Crystal; Space group; Case; Theory; Remark; Result; lab value
5e15 cm-3 doped 3C-GaP of thickness 20 µm; -; -; Quantum ESPRESSO (PBE); an upper limit; log10 of the tunnelling current at breakdown -20 A/cm²; -
CeZrNi2; Pmmn; interstitial He; DFT (r2SCAN); -; "binding energy of one added He atom -1.41 eV; volume that one added He atom takes up 9.2 Å³; change of the cell's net moment with one He atom added -0.14 μB"; -
Y3CNF2; R3m; -; DFT (r2SCAN); -; formation energy -2.46 eV per atom; -
TiMoGeC; P3m1, no. 156; -; DFT (r2SCAN); -; volume 13.3 Å³ per atom; -
rutile titanium dioxide; -; -; DFT (r2SCAN); -; bulk modulus 235 GPa; bulk modulus 213.6 GPa (rutile, single crystal, 298 K, isothermal, ultrasonic)
AgGeSb2Te5; P3m1, no. 156; -; r2SCAN+rVV10; -; formation energy -0.03 eV per atom; -
Cu3ZnTe4; P-3m1; -; DFT (PBE); -; "density 5.75 g/cm³; energy above competing phases 55 meV/atom; cohesive energy 2.78 eV/atom; states at Fermi level 0.51 per eV per atom"; -
La2Os; I4/mmm, no. 139; -; DFT (PBE); -; magnetic moment 0.00 μB per atom; -
CaPd2Sb; Fm-3m, no. 225; (110) slab; DFT (r2SCAN); -; surface energy 0.57 J/m²; -
Ba2SrTeO6; C2/m, no. 12; -; hybrid DFT (HSE06); -; theoretical least direct gap 5.35 eV; -
Th2PaO5Te; P4/nmm, no. 129; (001) slab; r2SCAN+rVV10; -; work function 4.68 eV; -
LiScS2; R-3m, no. 166; -; DFT (r2SCAN); -; volume 17.9 Å³ per atom; -